First-principles data

Q: What does r2SCAN give for the (0 1 0) surface plane of Ag2 Cd1 Se3 Si1 Te1 [Cm]?
A: The specific surface energy is 0.38 J m⁻².

Q: What does r2SCAN give for the (1 0 0) surface plane of B5 Nd2 Os3 [C2]?
A: The specific surface energy is 1.67 J m⁻².

Task: estimate the r2SCAN+rVV10 result for the (011) surface of SnS2 [Imma].
Answer: specific surface energy 0.30 J m⁻²

Q: What does r2SCAN give for the (100) surface of Sc4Hf3ZrFe16 [P-43m]?
A: The specific surface energy is 2.39 J m⁻².

Task: estimate the r2SCAN result for the (1 1 0) surface plane of lithium calcium phosphate (LiCaPO4) [I-4].
Answer: specific surface energy 0.77 J m⁻²

Task: estimate the r2SCAN result for the (1 0 2) surface plane of Ag1 Cd2 Se4 Tl1 [I-4].
Answer: specific surface energy 0.33 J m⁻²

Task: estimate the r2SCAN+U result for the (01-12) surface plane of Cu1 O4 Tc1 [P3_121].
Answer: specific surface energy 0.21 J m⁻²

Task: estimate the r2SCAN result for the (1 1 2) surface plane of Si1 Te2 Yb4 [I-42d] (remark: may be polar).
Answer: specific surface energy 0.71 J m⁻²

Task: estimate the LDA result for the (0 0 1) surface plane of As4 Au2 La2 Tb1 [C2/m].
Answer: specific surface energy 0.47 J m⁻²

Q: What does r2SCAN give for the (0 0 1) surface plane of Ge4 O16 Pd3 Pt1 Rb8 [P-4] (remark: perhaps lowered by a distortion)?
A: The specific surface energy is 0.42 J m⁻².

Q: What does r2SCAN give for the (2 0 -1) surface plane of Ag2 Ga2 S3 Se1 [C2]?
A: The specific surface energy is 0.43 J m⁻².

Q: What does r2SCAN+rVV10 give for the (1 2 1) surface plane of potassium pertechnetate (KTcO4) [Pbcn]?
A: The specific surface energy is 0.29 J m⁻².

Q: What does r2SCAN give for the (100) surface of Ac3AlN [Pm-3m]?
A: The specific surface energy is 0.70 J m⁻².

Q: What does r2SCAN give for the (1 1 1) surface plane of Al1 Cu1 Nb1 Si1 [Pmmm]?
A: The specific surface energy is 1.19 J m⁻².

Task: estimate the r2SCAN result for the (210) surface of Li2MgGa4Te8 [P1].
Answer: specific surface energy 0.36 J m⁻²

Task: estimate the r2SCAN result for the (1 1 0) surface plane of CsCl-type RhBe.
Answer: specific surface energy 2.43 J m⁻²